Simulation summary

Compound; Space group; System; Method; Surface energy [J/m2]
(101̄1) Ba1 Cl6 Mg2 surface; P3̄1m; -; r2SCAN meta-GGA; 0.25
(310) ordered Mg₀.₈Cd₀.₂Te surface; I4̄; -; r²SCAN+rVV10; 0.53
(010) Cd1 Hg2 S1 Te2 surface; Cmc2₁; -; r²SCAN+rVV10; 0.30
(010) Ba1 Pt1 Zn2 surface; Cmcm; -; r2SCAN meta-GGA; 0.62
(110) Ba3 Ir1 O5 surface; Immm; -; r2SCAN meta-GGA; 0.85
(001) Hf3 N4 Y1 surface; C2/m; -; r2SCAN meta-GGA; 1.97
K3NaRu2O8; C2/c; (112) surface; r2SCAN meta-GGA; 0.35
(111) bixbyite lanthanum oxide surface; -; -; r²SCAN+rVV10; 0.89